Computed values

We ran GGA-PBEsol on CdZnO2 (space group P3m1) (-0.5% biaxial strain in the (0001) plane) and found that its E_strained − E_unstrained is 0.348 meV atom⁻¹ and its mean in-plane stress σ_∥ (positive = tensile) is -0.673 GPa.
When Tl2BiSbTe4 (space group C2/m) is calculated with GGA-PBEsol, the softest optical mode frequency at q = 0 (negative if unstable) is 38.88 cm^-1.
When intermetallic GdNi5Pb (space group #194) is calculated with PBE+U, the largest local magnetic moment (spin contribution) is 6.920 μB.
We ran PET-MAD-S 1.6 (machine-learned potential) on ZrCuSi2 (zirconium copper silicide) (space group #129) (biaxially strained by -2% in the (001) plane) and found that its E_strained − E_unstrained is 9.217 meV atom⁻¹ and its mean in-plane stress σ_∥ (positive = tensile) is -4.979 GPa.
We ran GGA-PBE on ordered Hf0.5Zr0.5O2 (space group #115) (uniaxial [110] strain of -1.6%) and found that its average transverse strain is 0.362 %.
We ran GGA-PBE on pyrite-type palladium diarsenide and found that its Hill-averaged Poisson ratio is 0.314, its longitudinal sound speed in the polycrystalline material is 4.771 km/s, its isotropic aggregate V_S is 2.485 km/s and its Debye temperature from elastic constants is 311.9 K.
When CsLiSO (space group #156) is calculated with HSE06@PBE, the theoretical energy gap is 2.02 eV.
When InGa3Sb4 (space group P3m1) (+3% biaxial strain in the (0001) plane) is calculated with r²SCAN, the E_strained − E_unstrained is 17.63 meV atom⁻¹ and the mean in-plane stress σ_∥ (positive = tensile) is 2.908 GPa.
We ran GGA-PBEsol on InGaSe2 (space group P4/mmm) (+4.5% biaxial strain in the (001) plane, other dimensions held) and found that its mean NN distance is 2.831 angstrom, its minimum first-shell coordination distance d_min of Se is 2.831 angstrom and its distance from selenium to the furthest atom in its first coordination sphere is 2.936 angstrom.
We ran LDA on a sheet of TiVP2S6 (-0.8% biaxial strain in its plane) and found that its mean density of states in a window of roughly ±0.2 eV centred on E_F is 0.333 states/eV per atom, its electron spin polarization in an energy window around E_F is -95.00 %, its largest local magnetic moment (spin contribution) is 1.305 μB, its E_strained − E_unstrained is 1.180 meV atom⁻¹ and its mean normal membrane stress (tension positive) is -0.734 N/m.
When intermetallic HfMn6Sn6 (space group #191) (nonmagnetic calculation) is calculated with LDA (remark: doubtful), the mean density of states in a window of roughly ±0.4 eV centred on E_F is 1.752 states/eV per atom.
When K5SnAs3 (potassium tin arsenide) (space group #14) (biaxially strained by +1% in the (001) plane, cell otherwise fixed) is calculated with GGA-PBEsol, the mean NN distance is 3.032 angstrom, the minimum first-shell coordination distance d_min of As is 2.638 angstrom and the distance from arsenic to the furthest atom in its first coordination sphere is 2.729 angstrom.